Calculated properties

Formula  Space group  System  Method  Mean outward shift of the defect site's first shell of neighbours [Å]  Largest shift of a host atom [Å]
hexagonal MgPt2Ga  P63/mmc  point defect V_Ga^{0}, supercell size: 32 atoms  DFT-r2SCAN  -0.014  0.071
trigonal B3P2Sb  P3m1  point defect B_P^{0} (site 4 of 4), supercell size: 48 atoms  DFT-r2SCAN  -0.145  0.173
triclinic Al6PAsSb4  P1  point defect Sb_As^{0}, supercell size: 48 atoms  DFT-r2SCAN  0.148  0.159
hexagonal CaNi3Si2  P6/mmm  point defect Ni_Si^{0}, supercell size: 36 atoms  DFT-r2SCAN  0.066  0.070
orthorhombic ReCl2Br2  Immm  point defect Cl_Br^{0} (site 1 of 2), supercell size: 30 atoms  r2SCAN+D3(BJ)  0.000  0.025
trigonal ordered Ta0.5Nb0.5WCo6  P3m1  point defect Ta_Co^{0} (next to 8 Co, 1 Nb and 3 W), supercell size: 48 atoms  DFT-r2SCAN  0.075  0.149
orthorhombic Zr4CO  Pnc2  point defect V_C^{0}, supercell size: 24 atoms  DFT-r2SCAN  0.047  0.082
NiAl12  Im-3  neutral Ni vacancy, 52-atom cell  DFT-r2SCAN  -0.015  0.015
tetragonal Hf4CN3  P4/mmm  point defect N_C^{0}, supercell size: 32 atoms  DFT-r2SCAN  0.023  0.038
monoclinic ordered In0.625Ga0.375P0.75As0.25  Pm  point defect V_P^{0} (site 1 of 6), supercell size: 32 atoms  DFT-r2SCAN  -0.148  0.650
tetragonal ZrTi5C6  P4/mmm  point defect V_Ti^{0} (site 2 of 3), supercell size: 48 atoms  DFT-r2SCAN  0.068  0.083
tetragonal AgAlSiTe4  I-4  point defect V_Si^{0}, supercell size: 35 atoms  DFT-r2SCAN  -0.395  0.625
tetragonal SrLaIr4Ge4  P4/mmm  point defect V_Ge^{0} (site 1 of 2), supercell size: 30 atoms  DFT-r2SCAN  -0.111  0.136
tetragonal VCuGa2  P4/mmm  point defect v_Ga^{0}, supercell size: 32 atoms  DFT-r2SCAN  -0.041  0.125
trigonal Sc3Ir3Ge2Si  P31m  point defect V_Ge^{0}, supercell size: 27 atoms  DFT-r2SCAN  -0.105  0.196
orthorhombic Ca4AuGa3  Pmm2  point defect V_Ca^{0} (next to 4 Au and 3 Ga), supercell size: 32 atoms  DFT-r2SCAN  -0.504  2.143
TaPt3Se8  P-3m1  neutral Pt-on-Se antisite (site 1 of 4), 36-atom cell  r2SCAN+D3(BJ)  0.035  0.153
Rh3Ga4  R-3m  neutral Ga vacancy (11-fold site), 28-atom cell  DFT-r2SCAN  -0.013  0.093
tetragonal ordered Cs0.5K0.5MgSb  P4mm  point defect V_Cs^{0}, supercell size: 24 atoms  DFT-r2SCAN  -0.049  0.166
FeCo8Ni3  P-31m  neutral Fe-on-Ni antisite (site 1 of 2), 36-atom cell  DFT-r2SCAN  0.006  0.014
orthorhombic IrNiCu2Al4  Cmm2  point defect Ir_Ni^{0}, supercell size: 32 atoms  DFT-r2SCAN  0.026  0.066
tetragonal Sr4Mg3Al  P4/mmm  point defect Sr_Mg^{0} (8-fold site), supercell size: 32 atoms  DFT-r2SCAN  0.189  0.239
Zn4SeTe3  P3m1  neutral Zn vacancy (site 3 of 4), 32-atom cell  DFT-r2SCAN  -0.141  0.208
Cr4ZnGaS8  I-4m2  neutral Cr vacancy, 28-atom cell  DFT-r2SCAN  0.016  0.220